* trigonal Pr₂O₂S(0001) grown on orthorhombic LaOS(110): r2SCAN+rVV10 work of interfacial separation 0.83 J/m^2, shortest interatomic distance across the interface 2.28 Å, interface dipole potential step ΔV 0.96 eV
* tetragonal Nb₄N₅(100) grown on orthorhombic V₂MoO₈(010): r2SCAN+rVV10 (remark: this method failed a lab check: work of separation) work of interfacial separation 2.67 J/m^2
* Fm-3m ThO2(111) on R-3m SrUO4(01-12): r2SCAN+rVV10 work of interfacial separation 1.76 J/m^2, shortest interatomic distance across the interface 2.42 Å, interface dipole potential step ΔV 0.10 eV
* tetragonal TiAlN₂(001) [rock salt (100)] grown on cubic TaIr₃(100): r2SCAN+rVV10 work of interfacial separation 3.96 J/m^2, shortest interatomic distance across the interface 2.38 Å, work function of TiAlN₂ minus that of TaIr₃ -3.42 eV